Computed values

| Formula | Space group | System | Method | Result |
|---|---|---|---|---|
| AuC2SnTa3(001) surface | P2/m | slab: large | learned potential, on a structure that it relaxed and DFT didn't | H adsorption energy from a machine-learned potential (geometry optimized with that potential, not DFT) 0.41 eV |
| Ag2As7In8Te3(100) surface | Cm | slab: large | learned potential, on a structure that it relaxed and DFT didn't | H adsorption energy from a machine-learned potential (geometry optimized with that potential, not DFT) -0.15 eV; Cl adsorption energy from a machine-learned potential (geometry optimized with that potential, not DFT) -0.26 eV; E_ads(H) − E_ads(Cl) from an MLIP (MLIP-relaxed structure, no DFT relaxation) 0.11 eV |
| CoGe3 | Cmce | (100) surface, slab: large | learned potential, on a structure that it relaxed and DFT didn't | H adsorption energy from a machine-learned potential (geometry optimized with that potential, not DFT) 0.14 eV; S adsorption energy from a machine-learned potential (geometry optimized with that potential, not DFT) -0.79 eV; E_ads(H) − E_ads(S) from an MLIP (MLIP-relaxed structure, no DFT relaxation) 0.93 eV |
| CuRh2Te(111) surface | Fm-3m | slab: large | learned potential, on a structure that it relaxed and DFT didn't | H adsorption energy from a machine-learned potential (geometry optimized with that potential, not DFT) 0.02 eV; S adsorption energy from a machine-learned potential (geometry optimized with that potential, not DFT) -0.81 eV; E_ads(H) − E_ads(S) from an MLIP (MLIP-relaxed structure, no DFT relaxation) 0.82 eV |
| cubic AlO4V2(100) surface | - | slab: large | learned potential, on a structure that it relaxed and DFT didn't | H adsorption energy from a machine-learned potential (geometry optimized with that potential, not DFT) -0.86 eV |
| Co4Ge3Sb6Se3(02-21) surface | R-3 | - | learned potential, on a structure that it relaxed and DFT didn't | H adsorption energy from a machine-learned potential (geometry optimized with that potential, not DFT) -0.13 eV |
| As3Co2Ge3Ir(30-2) surface | Pc | slab: large | learned potential, on a structure that it relaxed and DFT didn't | H adsorption energy from a machine-learned potential (geometry optimized with that potential, not DFT) -0.53 eV; S adsorption energy from a machine-learned potential (geometry optimized with that potential, not DFT) -0.90 eV; E_ads(H) − E_ads(S) from an MLIP (MLIP-relaxed structure, no DFT relaxation) 0.37 eV |
| Ni5Zn2SiB2 | P4/mbm | (110) surface, slab: large | learned potential, on a structure that it relaxed and DFT didn't | H adsorption energy from a machine-learned potential (geometry optimized with that potential, not DFT) -0.56 eV; OH adsorption energy from a machine learning potential (structure relaxed with that potential, not DFT) -1.09 eV; CO adsorption energy from a machine learning potential (structure relaxed with that potential, not DFT) -1.41 eV |
| Hf3PdSb7(001) surface | Pnma | - | learned potential, on a structure that it relaxed and DFT didn't | H adsorption energy from a machine-learned potential (geometry optimized with that potential, not DFT) -0.42 eV; N adsorption energy from a machine-learned potential (geometry optimized with that potential, not DFT) -0.57 eV; E_ads(H) − E_ads(N) from an MLIP (MLIP-relaxed structure, no DFT relaxation) 0.14 eV |
| Heusler Co2NbAl | Fm-3m | (110) surface, slab: large | learned potential, on a structure that it relaxed and DFT didn't | H adsorption energy from a machine-learned potential (geometry optimized with that potential, not DFT) -0.91 eV; N adsorption energy from a machine-learned potential (geometry optimized with that potential, not DFT) -1.84 eV; E_ads(H) − E_ads(N) from an MLIP (MLIP-relaxed structure, no DFT relaxation) 0.93 eV |
| Al8Mo4SiZn3(101) surface | P4/mmm | - | learned potential, on a structure that it relaxed and DFT didn't | H adsorption energy from a machine-learned potential (geometry optimized with that potential, not DFT) -0.56 eV; N adsorption energy from a machine-learned potential (geometry optimized with that potential, not DFT) -0.98 eV; E_ads(H) − E_ads(N) from an MLIP (MLIP-relaxed structure, no DFT relaxation) 0.42 eV |
| PdZn3(112) surface | I4/mmm | slab: large | learned potential, on a structure that it relaxed and DFT didn't | H adsorption energy from a machine-learned potential (geometry optimized with that potential, not DFT) -0.03 eV; CO adsorption energy from a machine learning potential (structure relaxed with that potential, not DFT) -0.54 eV; E_ads(H) − E_ads(CO) (ML potential energies and geometry, not DFT-relaxed) 0.52 eV |